[r2SCAN+rVV10] CsCe2Se6 in Immm: formation enthalpy = -1.60 eV atom⁻¹
[r2SCAN+rVV10] C14H8CdN4O4 in No. 14: ⟨q_Bader⟩(Cd) = 1.40 e, ⟨q_Bader⟩(C) = 0.56 e, ⟨q_Bader⟩(O) = -1.27 e, ⟨q_Bader⟩(N) = -1.33 e, ⟨q_Bader⟩(H) = 0.14 e
[r2SCAN+rVV10] Bi2Se6Tl2U in No. 12: total magnetic moment per atom = 0.00 Bohr magnetons per atom
[r²SCAN] Cu3PdTi8 in No. 123: shear modulus μ = 60.1 GPa, Young's modulus = 158 GPa, Poisson coefficient = 0.31, ρ = 6.11 g/cm^3, bulk modulus = 139 GPa, universal elastic anisotropy (AU) = 1.1
[r²SCAN] Ca3Ag2Au2 in Cmmm: plasma frequency = 4.71 eV, √⟨v_F²⟩ = 6.67 ×10⁵ m/s, ρλ = 16.9 ×10⁻¹⁶ Ω m², min. plasma freq. = 4.42 eV, largest principal plasma frequency = 5.22 eV, ρ0λ along the best axis = 13.8 ×10⁻¹⁶ Ω m²
[r²SCAN] BaCuSi3Y in No. 69: volume per atom = 21.9 Å3/atom
[r2SCAN+U] NbO4Ti in No. 12: ⟨q_Bader⟩(Ti) = 2.12 e, ⟨q_Bader⟩(Nb) = 2.83 e, ⟨q_Bader⟩(O) = -1.24 e
[r2SCAN+rVV10] C5H5CuN3O5 in No. 62: formation enthalpy = -0.31 eV atom⁻¹
[HSE] Er2PbSe4 in No. 62 (remark: 4f levels left out): calculated min. direct gap = 2.64 eV, calculated SOC-corrected band gap = 2.21 eV, calculated spin-orbit-corrected direct band-gap energy = 2.40 eV
[r²SCAN] AsBa2InPt6 in No. 166: imaginary dielectric function ε2 (interband only) at 3 eV = 11, imaginary dielectric function ε2 (interband only) at 5 eV = 5.6
[r²SCAN] MgPd4Zn5 in No. 123: imaginary dielectric function ε2 (interband only) at 3 eV = 7.1, imaginary dielectric function ε2 (interband only) at 5 eV = 6.2
[r²SCAN] Cu5Au4Ga in P-1: density of states at the Fermi level with spin-orbit coupling = 0.29 per eV per atom
[r²SCAN] Ca3Pt8Sb in No. 160: unscreened Drude plasma energy = 3.14 eV, smallest principal Drude plasma energy ħω_p = 2.52 eV, lowest plasmon energy = 12.09 eV, plasmonic quality factor −ε1/ε2 at 633 nm = 0.01, fraction of incident sunlight absorbed by an opaque specimen = 40 %, light transmittance τv of a 10 nm layer = 22 %
[HSE] As2O7Rb2Sr in No. 15: calculated energy gap = 5.58 eV
[r²SCAN] HfNbSi in No. 129: Nb quadrupolar coupling magnitude = 15.8 MHz, highest NQR transition frequency for Nb = 2.63 MHz, EFG Vzz (Si) = -1.15 ×10²¹ V/m², Si-site field-gradient asymmetry parameter = 0.00
[r²SCAN] InPtZnZr in No. 216: average volume of zirconium atoms by Bader partitioning = 14.1 Å^3, average volume of platinum atoms by Bader partitioning = 24.0 Å^3, average volume of zinc atoms by Bader partitioning = 15.8 Å^3, average volume of indium atoms by Bader partitioning = 17.7 Å^3